Simulation summary

formula	space group	theory	calculated band-gap energy (incl. SOC) [eV]
Ir6InB5 (iridium indium boride)	C2/m	r2SCAN meta-GGA	0.00